DFT results

compound, case, method, remark, result
amorphous InGaZnO4 of low density (4.75 g/cm³), "O atom (neighbours Ga at 1.84 Å (which has 3 O), In at 2.12 Å (5 O), In at 2.13 Å (6 O); 2.94 Å from the defect) at an O vacancy (charge 0; the missing O was bonded to 2 Ga and 1 Zn; nearest metals Zn at 1.3 Å, Ga at 1.6 Å, Ga at 1.7 Å, Ga at 3.5 Å and In at 3.8 Å)", HSE06 on r2SCAN geometries, such values missed their lab check; a learned potential made the glass, ¹⁷O quadrupole coupling constant (C_Q) 5.18 MHz; quadrupolar asymmetry parameter η_Q 0.44
amorphous Ga2O3, "O atom (of a hydroxyl; neighbours Ga at 2.00 Å (which has 6 O), Ga at 2.00 Å (5 O), Ga at 2.32 Å (5 O); H at 1.006 Å; 1.01 Å from the defect) at interstitial H (charge +1; as a hydroxyl; nearest metals Ga at 2.4 Å, Ga at 2.5 Å, Ga at 2.6 Å, Ga at 2.6 Å and Ga at 2.7 Å)", DFT-r2SCAN, such values missed their lab check; a learned potential made the glass, ¹⁷O quadrupole coupling constant (C_Q) -3.11 MHz; quadrupolar asymmetry parameter η_Q 0.33
amorphous gallium zinc oxide with an atomic Ga:Zn ratio of 2:1, "O atom (bonded to 2 Ga and 1 Zn at 1.82 to 2.06 Å), defect-free, quenched sample 2", HSE06 on r2SCAN geometries, such values missed their lab check; a learned potential made the glass, ¹⁷O quadrupole coupling constant (C_Q) 5.56 MHz
"amorphous multicomponent oxide with In, Ga and Zn cations in a mole ratio of 2:1:1", "O atom (bonded to 2 In, 1 Ga and 1 Zn; 3.07 Å from the defect) at interstitial H (charge -1; as H on metal; nearest metals In at 1.8 Å, In at 1.9 Å, Ga at 2.8 Å, In at 3.4 Å and Ga at 3.5 Å)", DFT-r2SCAN, such values missed their lab check; a learned potential made the glass; usually not the lowest form at this charge, ¹⁷O quadrupole coupling constant (C_Q) 2.63 MHz; quadrupolar asymmetry parameter η_Q 0.44
"amorphous multicomponent oxide with In, Ga and Zn cations in a mole ratio of 2:2:1", "O atom (bonded to 4 In at 2.13 to 2.23 Å), defect-free, quenched sample 5", LAK on r2SCAN geometries, such values missed their lab check; a learned potential made the glass, ¹⁷O quadrupole coupling constant (C_Q) 2.54 MHz
amorphous In-Ga-Zn oxide (In:Ga:Zn = 1:3:6), "O atom (bonded to 3 Ga; 3.78 Å from the defect) at interstitial H (charge -1; as a hydroxyl; nearest metals Zn at 2.5 Å, Zn at 2.5 Å, Zn at 2.6 Å, Zn at 2.8 Å and Zn at 3.0 Å)", DFT-r2SCAN, "such values missed their lab check; a learned potential made the glass; it may ionize in a larger cell; metals trap two of the electrons, and in HSE06 such forms are almost never as stable as charge +1", ¹⁷O quadrupole coupling constant (C_Q) 5.75 MHz; quadrupolar asymmetry parameter η_Q 0.35
"amorphous multicomponent oxide with In, Ga and Zn cations in a mole ratio of 5:1:6", "O atom (neighbours Zn at 1.98 Å (which has 4 O), In at 2.07 Å (4 O), Zn at 2.09 Å (4 O), Zn at 2.13 Å (4 O); 2.54 Å from the defect) at an O vacancy (charge +2; the missing O was bonded to 2 In and 2 Zn; nearest metals In at 2.5 Å, Zn at 2.6 Å, Zn at 2.6 Å, Zn at 2.6 Å and In at 2.7 Å)", DFT-r2SCAN, such values missed their lab check; a learned potential made the glass, ¹⁷O quadrupole coupling constant (C_Q) -3.55 MHz; quadrupolar asymmetry parameter η_Q 0.54
"amorphous multicomponent oxide with In, Ga and Zn cations in a mole ratio of 1:2:1", "O atom (bonded to 2 In and 1 Zn; to 1 In, 1 Ga and 1 Zn without the defect; 2.91 Å from the defect) at an O vacancy holding one H (charge -1; as H on metal; the missing O was bonded to 1 In, 2 Ga and 1 Zn; nearest metals Zn at 1.8 Å, In at 2.2 Å, Ga at 2.4 Å, Ga at 3.1 Å and Zn at 3.4 Å)", LAK on r2SCAN geometries, "such values missed their lab check; a learned potential made the glass; it may ionize in a larger cell; metals trap two of the electrons, and in HSE06 such forms are almost never as stable as charge +1", ¹⁷O quadrupole coupling constant (C_Q) 2.91 MHz